Simulation summary

[PBE] hexagonal Y₃Sc₃RuTe₂ (P-62m, #189): net magnetic moment μ = 0.00 μ_B/atom
[r2SCAN+rVV10] orthorhombic Zn₂GaAsTe₂ (Imm2, #44): average volume per atom = 26.2 A^3/atom
[perturbation theory for the dielectric response (r2SCAN)] orthorhombic Rb₂BeSe₂ (Ibam, #72): high-frequency dielectric constant ε∞ used in the polaron model = 3.81
[a calculation of effective masses (r2SCAN on HSE06's structure, without spin-orbit coupling)] NaNbO2 (P63/mmc): minimum eigenvalue of the hole effective-mass tensor = 0.58 mₑ, mh* along the heaviest direction = 1.34 mₑ, energy separation between the highest and second-highest valence bands at the VBM k-point = 0.50 eV, minimum CB to CB+1 separation ΔE_min around the CBM = 0.09 eV, minimum splitting between the top two valence bands near the VBM = 0.26 eV, average effective mass of the heavier carrier (r2SCAN) = 1.41 mₑ
[r2SCAN] monoclinic Co₃AlO₆ (C2/m, #12): net magnetic moment μ = 0.00 μ_B/atom
[r2SCAN] monoclinic Li₂GeS₂ (P2₁/m, #11): net magnetic moment μ = 0.00 μ_B/atom
[r2SCAN] tetragonal Zr₂TiZn (P4/mmm, #123), non-spin-polarized: average volume per atom = 19.5 A^3/atom
[r2SCAN] tetragonal CsIF (I4/mmm, #139): mass density = 4.48 g cm⁻³, cohesive energy of the solid = 2.87 eV per atom
[r2SCAN] orthorhombic MnAlSi (Fdd2, #43): maximum magnetic moment on an individual atom = 1.69 μ_B, magnetization = 0.00 T, FM stabilisation energy against the most favourable competing order = -247 meV per magnetic atom
[PBE] cubic TiCrRh₂ (Fm-3m, #225): net magnetic moment μ = 0.99 μ_B/atom
[r2SCAN] hexagonal Hf₃AlB₄ (P-6m2, #187): average volume per atom = 12.4 A^3/atom
[r2SCAN] hexagonal LaCuSi (P-6m2, #187): mass density = 5.95 g cm⁻³, energy above the convex hull of competing phases = 11 meV per atom, Fermi-level density of states = 0.52 per eV per atom
[r2SCAN+rVV10, averaged at 300 K] tetragonal RaZn₂As₂ (I4/mmm, #139): ⟨mh*⟩ = 0.34 mₑ
[r2SCAN] tetragonal BaRh₂P₂ (I4/mmm, #139): electrical resistivity at 300 K = 36.3 μΩ-cm
[r2SCAN] CuInGe2P4 (I-4), temperature: 300: proportion of heat-carrying phonon scattering due to four-phonon interactions in an r2SCAN BTE calculation at 300 K = 9 %, phonon mean free path at 50% cumulative lattice thermal conductivity at 300 K (BTE, r2SCAN) = 282.1 nm
[r2SCAN+rVV10] tetragonal Hg₂CdSe (P4/mmm, #123): bandwidth of hyperbolic dispersion = 0.22 eV, metric chroma (C*) = 6, color coordinate L* = 77, CIE a* = 1, b* value = 6, lowest plasma energy ħω_p over all polarisations = 1.82 eV